First-principles data

When TaSc₄N₅ [I4/m] is calculated with r²SCAN, the E_f is -2.04 eV per atom.

When Fe2Be [I4/mcm] is calculated with r²SCAN, the E_f is -0.06 eV per atom.

We ran r²SCAN on FeMoO4 [P-1] and found that its E_f is -1.89 eV per atom. Experiment gives FeMoO4 (phase not stated) a formation enthalpy of -1075 kJ/mol (298 K).

When Y₃Ge₇ [Cmmm] is calculated with r²SCAN, the E_f is -0.53 eV per atom.

When Bi₄As₂Se₃ [P3̄m1] is calculated with optB86b-vdW, the E_f is -0.20 eV per atom.

We ran r²SCAN on MgKH₃ [Pm3̄m] and found that its E_f is -0.36 eV per atom.

We ran r²SCAN on K₂SiN₂ [Ibam] and found that its E_f is -0.71 eV per atom.

When BiEuSrBaO₆ [P1̄] is calculated with r²SCAN, the E_f is -2.46 eV per atom.

When AlCuTa [Amm2] is calculated with r²SCAN, the E_f is -0.29 eV per atom.

When ZnNa₄O₃ [Cc] (no spin) is calculated with r2SCAN+U, the E_f is -1.51 eV per atom.

When Ga₇Ni₂Y₃ [Cmmm] is calculated with r²SCAN, the E_f is -0.67 eV per atom.

We ran r²SCAN on Na6Ti2O7 [P2/c] and found that its E_f is -2.43 eV per atom.